DFT results

Task: estimate the r²SCAN+rVV10 result for SiMe3(OMe) adsorbed on amorphous HfO2 with 6.7 OH per nm² (coverage 0.84 per nm², intact) (remark: one small patch, and a learned potential made the glass).
Answer: shortest bond from adsorbate O to surface Hf 2.39 Å, largest change in Si-O bond length on adsorption 0.048 Å, largest change in C-O bond length on adsorption 0.025 Å and largest change in Si-C bond length on adsorption -0.015 Å